DFT results

crystal  case  theory  remark  result
bare Ru(0001) slab  reaction [C6H17N2Si]* + Ru(PhEt)(Et-chd) → [C6H17N2Si]Ru(PhEt)* + Et-chd (Ru(PhEt)(Et-chd) = (1-ethyl-1,4-cyclohexadiene)(ethylbenzene)ruthenium) at a full inhibitor layer of bis(dimethylamino)dimethylsilane (bound by SiMe2(NMe2)2 → SiC6H17N2* + ½ H2; 1.9 per nm²), surface cell area 1.57 nm²  r2SCAN+rVV10  not checked against measurements  ΔEr for forming the adsorbed products from the non-interacting reactants 1.07 eV
O vacancy with 2 added Cl atoms near the amorphous HfO2/amorphous In2O3 interface  depth in a-In2O3 = 0.6 Å, relative to interface 1  HISS  one site in one model; a lower structure may be missing; not checked against measurements  defect passivation energy, Cl2 molecule reference, mid-gap Fermi level of amorphous In2O3 (negative = energy released) 0.82 eV; energy of the passivation reaction with 2 HCl that releases H2 (negative = exothermic), EF at midgap of amorphous In2O3 2.86 eV
amorphous Si3N4 bearing 4.3 NH2 groups and 4.3 NH groups per square nanometer  N atom (bonded to 2 H and N, and to Si of the surface; donating an H bond to N) of intact adsorbed N2H4, θ = 0.86 nm⁻²  HSE06 ΔSCF on r2SCAN+rVV10 geometries  not checked against measurements; one small patch, and a learned potential made the glass; the surface is metastable, as it has a lower form  N 1s core-electron binding energy shift (ΔCEBE) relative to N bound to 2 H and N in an isolated N2H4 molecule -1.00 eV
the gas-phase dissociative electron attachment e⁻ + InBr3(NHMe2) → InBr2(NHMe2)⁻ + Br  -  ωB97M-V//ωB97X-D3(BJ)  not checked against measurements  thermodynamic threshold energy at 0 K 0.75 eV
Mo Σ5 (001) twist GB (bcc) with H  one impurity atom per 0.99 nm²  r2SCAN meta-GGA  only its sign was checked against measurements  Δ(2γ_int) per solute atom in the Rice-Wang model, solute in the as-cleaved position (negative = embrittling) -0.50 eV; segregation-induced change in ideal work of fracture per unit area, solute staying at its as-cleaved site -0.08 J m-2
bimolecular gas-phase exchange MoO2F2 + SiH2Cl2 → MoH(O)2F + SiHCl2F  -  r2SCAN-D4//ωB97X-D3(BJ)  not checked against measurements  activation enthalpy at 298 K relative to the separated reactants on the singlet surface 62.3 kJ mol⁻¹
one Bi atom on a substrate-free 1T-TiS2 single layer with an isolated S vacancy in the upper atomic plane of S  -  r2SCAN+rVV10  this method missed its lab check  E_sheet + E_free atom − E_sheet+atom at the most stable site 2.15 eV; saddle-point energy for permeation relative to the free atom 1.15 eV; energy relative to bulk Bi at its deepest site 0.40 eV; energy relative to bulk Bi at the transition state for passing through 3.70 eV; energy change from an adatom on the pristine sheet to the most stable site -0.85 eV; transition-state energy for passing through the sheet, relative to an adatom on the pristine sheet 2.45 eV
GaN(0001) with 7.6 × 10¹⁴ HF/cm² adsorbed on an initial termination of 75% Ga–OH and 25% Ga–H2O  removal of one surface atom as GaF3(g), 1.05 nm² supercell  RPBE//r2SCAN+rVV10  not checked against measurements; a rebuilt layer, which a real surface needn't reach; an upper bound; the polar slab has an unscreened field; the starting surface has a lower form  lowest removal energy found among the sites, with any ligands supplied by the surface 1.93 eV